* monoclinic TiSiO4 in P2_1, monoclinic, on the lattice of GeSiO4: DFT (r2SCAN) hole conductivity effective mass (directional harmonic mean) 2.463 m0
* zinc-blende AlP in F-43m, cubic, -0.8% biaxial strain in the (111) plane: GLLB-SC hole conductivity effective mass (directional harmonic mean) 0.393 m0
* Al3GaO6 in R3, +2% biaxial strain in the (0001) plane: MS2 hole conductivity effective mass (directional harmonic mean) 0.957 m0
* KF in Fm-3m, +2% uniaxial strain along [001]: r²SCAN+D3(BJ)-ATM (remark: doubtful) hole conductivity effective mass (directional harmonic mean) 2.817 m0
* rhombohedral Sc2GaAlO6 in R3, rhombohedral: DFT (LDA) (remark: doubtful) hole conductivity effective mass (directional harmonic mean) 1.944 m0
* AlB3N4 in Imm2, at 3 GPa: PBEsol+D3(BJ) (remark: doubtful) hole conductivity effective mass (directional harmonic mean) 1.109 m0
* tetragonal HfSn3O8 in I-42m, tetragonal, at 5 GPa: DFT (PBEsol) hole conductivity effective mass (directional harmonic mean) 1.889 m0
* matlockite-type SrFBr, +5.4% shear strain between [001] and [110]: WC hole conductivity effective mass (directional harmonic mean) 1.224 m0
* trigonal Hf3ZrS3Se5 in P3m1, trigonal, +3.6% biaxial strain in the (0001) plane, other dimensions held: PBE+D3(BJ) hole conductivity effective mass (directional harmonic mean) 0.356 m0, strain energy 26.66 meV/atom, average in-plane normal stress (+ tensile, − compressive) 4.802 GPa
* Na2PdC2 in P-3m1, +2% biaxial strain in the (0001) plane: GLLB-SC (remark: doubtful) hole conductivity effective mass (directional harmonic mean) 0.806 m0
* monoclinic Cu2PbO2 in C2/c, monoclinic, -0.75% biaxial strain in the (010) plane: DFT (LDA) (remark: doubtful) hole conductivity effective mass (directional harmonic mean) 1.254 m0
* phosgenite-type Pb2CO3Br2: DFT (r2SCAN) hole conductivity effective mass (directional harmonic mean) 0.869 m0
* orthorhombic Ga3AlN4 in Amm2, orthorhombic, -1% uniaxial strain along [010]: DFT (PBEsol) hole conductivity effective mass (directional harmonic mean) 0.454 m0, strain energy 1.044 meV/atom, axial stress under uniaxial loading (tensile positive) -2.925 GPa
* 21R-SiC in R3m, +0.5% biaxial strain in the (11-20) plane: DFT (LDA) hole conductivity effective mass (directional harmonic mean) 0.630 m0, strain energy 0.873 meV/atom, average in-plane normal stress (+ tensile, − compressive) 2.781 GPa; vs measured: unstrained SiC (α, hexagonal, P63mc): hole mass = 1 m_e
* InGaAlP3 in P3m1: DFT (PBE) hole conductivity effective mass (directional harmonic mean) 0.251 m0
* α-PbO in P4/nmm, tetragonal: DFT (LDA) hole conductivity effective mass (directional harmonic mean) 2.395 m0
* trigonal K2PtC2 in P-3m1, trigonal, +2% uniaxial strain along [11-20]: DFT (r2SCAN) (remark: doubtful) hole conductivity effective mass (directional harmonic mean) 0.474 m0
* Ag2SnCl6 in P4/mnc: rSCAN hole conductivity effective mass (directional harmonic mean) 2.513 m0
* tetragonal Rb3NbO8 in I-42m, tetragonal, -0.5% biaxial strain in the (100) plane: DFT (PBE) (remark: doubtful) hole conductivity effective mass (directional harmonic mean) 4.572 m0
* rhombohedral HfGeSi4N8 in R3m, rhombohedral: DFT (r2SCAN) hole conductivity effective mass (directional harmonic mean) 0.658 m0
* orthorhombic Sr2HfTiO6 in Amm2, orthorhombic: rVV10 (remark: doubtful) hole conductivity effective mass (directional harmonic mean) 1.462 m0
* orthorhombic CsGeI2Br in Fmmm, orthorhombic: DFT (PBE) hole conductivity effective mass (directional harmonic mean) 0.345 m0, ΔE relative to the Pmmm configuration 11.25 meV/atom
* Na2Zn2CSe in P4mm, +3% uniaxial strain along [110]: DFT (r2SCAN) (remark: doubtful) hole conductivity effective mass (directional harmonic mean) 0.813 m0
* cubic Y2Si2O7 in Fd-3m, cubic, at 6 GPa: DFT (PBEsol) hole conductivity effective mass (directional harmonic mean) 1.433 m0
* In5GaP6 in Pm: DFT (PBE) hole conductivity effective mass (directional harmonic mean) 0.161 m0
* monoclinic Ge6SSe2Te3 in C2, monoclinic: DFT (PBE) (remark: doubtful: the gap is so narrow that the bands may be inverted) hole conductivity effective mass (directional harmonic mean) 0.125 m0
* trigonal AlGaN2 in P3m1, trigonal, -1.5% uniaxial strain along [1-100], other dimensions held: DFT (LDA) hole conductivity effective mass (directional harmonic mean) 0.595 m0, strain energy 2.882 meV/atom, axial stress under uniaxial loading (tensile positive) -5.823 GPa
* trigonal Zn2SeTe in P3m1, trigonal: DFT (PBEsol) hole conductivity effective mass (directional harmonic mean) 0.203 m0
* alpha-quartz SiO2 in P3121, +1.5% biaxial strain in the (0001) plane, other dimensions held: DFT (r2SCAN) (remark: doubtful) hole conductivity effective mass (directional harmonic mean) 3.617 m0
* tetragonal Cu2CdZrSe4 in I-42m, tetragonal: DFT (r2SCAN) hole conductivity effective mass (directional harmonic mean) 1.233 m0, G_VRH 13.85 GPa, E_Hill 38.68 GPa, stiffness matrix element C11 74.21 GPa, stiffness matrix element C12 58.02 GPa
* Mg2PbZnTe4 in R3m: DFT (PBE) hole conductivity effective mass (directional harmonic mean) 0.937 m0
* MnI2, two-dimensional crystal, +2% uniaxial strain along a shortest lattice vector, other dimensions held: DFT (PBEsol) (remark: doubtful) hole conductivity effective mass (directional harmonic mean) 0.600 m0